| Formula | System | Theory | Result |
|---|---|---|---|
| the second transition state in the aqueous oxidation of the Si-Si bond of SiH2(OH)-SiH3 (a cluster model of silicon) by H2O2 with F⁻ | 3 further explicit waters, etchant at 1 mol/L, its parts already together, multistep oxidation; at this point: 2 H transfers | ωB97M-V/SMD//B3LYP-D4 | WBI of the Si–Si bond to the leaving group 0.90; central Si atomic charge (IAO) 0.89 e; IAO charge on the leaving Si 0.28 e |
| third transition state in the aqueous oxidation of the Si-Si bond of Si(OH)3-Si(SiH3)(GeH3)2 (a cluster model of SiGe) by peracetic acid | 3 further explicit waters, etchant at 1 mol/L, multistep oxidation; at this point: Si-O forms, Si-Si breaks, O-O breaks and H transfer | ωB97M-V/SMD//B3LYP-D4 | WBI of the Si–Si bond to the leaving group 0.68; central Si atomic charge (IAO) 1.61 e; IAO charge on the leaving Si -0.13 e |
| the second intermediate in the aqueous cleavage of the Si-Si bond of Si(SiH3)2(OH)-SiH3 (a cluster model of silicon) by NH3 | 3 further explicit waters, etchant at 1 mol/L, associative path; at this point: with the bond broken and a new group on the center | ωB97M-V/SMD//B3LYP-D4 | WBI of the Si–Si bond to the leaving group 0.03; central Si atomic charge (IAO) 0.95 e; IAO charge on the leaving Si -0.22 e; Si-N WBO (newly formed bond) 0.60 |
| first intermediate in the aqueous cleavage of the Si-Si bond of Si(SiH3)2F-SiH3 (a cluster model of silicon) by water (helped by NH3) | 3 further explicit waters, etchant at 1 mol/L, associative path; at this point: adduct | ωB97M-V/SMD//B3LYP-D4 | WBI of the Si–Si bond to the leaving group 0.97; central Si atomic charge (IAO) 0.52 e; IAO charge on the leaving Si 0.39 e; Si-O WBO (newly formed bond) 0.60 |